DFT results

- tetragonal MoO2: PBEsol+DMFT at 600 K, paramagnetic DMFT mass renormalization 1.3, Sommerfeld parameter γ per f.u. in dynamical mean-field theory (DMFT) 3.7 mJ/(mol K²), maximum instantaneous local moment along a single axis (DMFT) 1.66 Bohr magnetons, largest long-lived local moment of the paramagnet along a single axis from dynamical mean-field theory 0.2 Bohr magnetons, band gap of the paramagnetic state from DMFT 0.0 eV